DFT results

Ge$_{5}$Te$_{6}$ in P-31c; r²SCAN; magnetic moment per atom 0.00 μB/atom
BiHgO$_{2}$Cl in P2$_{1}$/m; r2SCAN+rVV10; magnetic moment per atom 0.00 μB/atom
Sr$_{3}$CaMn$_{3}$TiO$_{12}$ in Pma2; HSE06; magnetic moment per atom 0.00 μB/atom
YSn$_{2}$ in Cmcm; r²SCAN; magnetic moment per atom 0.00 μB/atom
Cu$_{2}$ZnSiTe$_{3}$S in Cm; HSE06; magnetic moment per atom 0.00 μB/atom
ScTaN2 in P63/mmc; r²SCAN; magnetic moment per atom 0.00 μB/atom
Ti$_{16}$SiC$_{8}$As$_{7}$ in P-6m2; r²SCAN; magnetic moment per atom 0.00 μB/atom
breithauptite (nickel monoantimonide); r²SCAN; magnetic moment per atom 0.00 μB/atom